Computed values

formula	system	functional	remark	result
amorphous InGaZnO4 (cooled at 3 K/ps)	O atom (bonded to 3 Ga at 1.83 to 1.84 Å), defect-free, quenched sample 4	HSE06 on r²SCAN geometries	such values missed their lab check; a learned potential made the glass	oxygen-17 quadrupolar coupling C_Q 5.39 MHz
diamond cubic silicon	B–C complex (B<sub>Si</sub>–C<sub>i</sub>), charge +1, C3v symmetry, local vibrational mode: the 2nd highest of 2	HSE06 at r²SCAN's lattice	the structure may be metastable in r2SCAN	harmonic vibrational frequency (64-site supercell, single k-point) 621 cm-1
a-Si<sub>3</sub>N<sub>4</sub> slab terminated by NH<sub>2</sub> (4.3 nm⁻²) and NH (4.3 nm⁻²)	reaction N-H* + Ru(tmm)(CO)3 → N-Ru(CO)3(tmm·H)* (Ru(tmm)(CO)3 = tricarbonyl(trimethylenemethane)ruthenium) at a full inhibitor layer of pivalic acid (bound by tBuCOOH + NH2* → C5H9O2* + NH3; 3.4 per nm²), less one molecule per cell,, 1.16 nm² slab cell, gas phase at 10 Pa	transition-state theory on r²SCAN+rVV10	not checked against measurements; from a constrained structure, not a true saddle; its edge-sharing tetrahedra may be unusually reactive; one patch of a glass that a learned potential made; the slab has a lower form; with estimated vibrations	log10 of the prefactor of the reaction from the adsorbed state in s⁻¹ at 250 °C 13.2; log10(k/s⁻¹) from the adsorbed state at 250 °C -7.2
gas-phase reaction Mn(CF3)(CO)5 → Mn(CF3)(CO)4 + CO	-	a collision-limit estimate on r²SCAN-D4//PBE0-D3(BJ)	not checked against measurements	common logarithm of an upper bound on the high-pressure-limit rate constant in s⁻¹ at 200 °C -0.3; common logarithm of an upper bound on the high-pressure-limit rate constant in s⁻¹ at 300 °C 2.8; common logarithm of an upper bound on the high-pressure-limit rate constant in s⁻¹ at 400 °C 4.9
clean Ge(001)-2×1	reaction Ge2H6(g) → Ge2H5* + H* (dissociative adsorption) at neighbouring atoms of two dimers in one row (bare Ge and bare Ge), 2.56 nm² cell	r²SCAN+rVV10	not checked against measurements	adsorption energy before reaction (negative if bound) -0.61 eV; reaction energy relative to the separated reactants -1.71 eV
amorphous oxide of In and Ga in the atomic ratio 1:1	In atom (bonded to 5 O; 2.92 Å from the defect) at an O vacancy (charge 0; the missing O was bonded to 1 In and 2 Ga; nearest metals Ga at 1.7 Å, Ga at 1.7 Å, In at 2.5 Å, In at 2.9 Å and Ga at 3.2 Å)	r²SCAN	such values missed their lab check, which had only other elements; a learned potential made the glass	¹¹⁵In quadrupolar coupling constant C_Q -216 MHz; electric field gradient asymmetry parameter 0.23
fully lithiated graphite (LiC<sub>6</sub>)	cell and coordinates from the r²SCAN meta-GGA	HSE06	-	ballistic conductance per unit area across the (0001) plane 0.317 ×10¹⁵ S/m²; ballistic conductance per unit area across the (10-10) plane 0.704 ×10¹⁵ S/m²; ballistic conductance per unit area across the (11-20) plane 0.693 ×10¹⁵ S/m²; ballistic conductance per unit area across the (10-11) plane 0.537 ×10¹⁵ S/m²
SiI2 adsorbed on Si/Ti-terminated C54-TiSi2(131) (axes a < b < c)	-	rev-vdW-DF2	this method missed its lab check; some starts fell apart, so it may be short-lived	adsorption energy ΔE<sub>ads</sub> (exothermic negative) -3.09 eV; formation energy relative to HI(g), SiH<sub>4</sub>(g) and H<sub>2</sub>(g) -3.18 eV